DFT results

When BaFeRhGe<sub>9</sub> (C2/c) is calculated with DFT (PBE), the energy of formation is -0.19 eV per atom. We ran DFT (PBE) on PdRuSi<sub>2</sub> (Pmc2<sub>1</sub>) and found that its energy of formation is -0.61 eV per atom. We ran r2SCAN meta-GGA on LaInAs (I41md) and found that its energy of formation is -0.89 eV per atom. We ran PET-OMat-S (machine-learned potential) on PtIn<sub>2</sub> (I4/mcm) and found that its energy of formation is -0.39 eV per atom.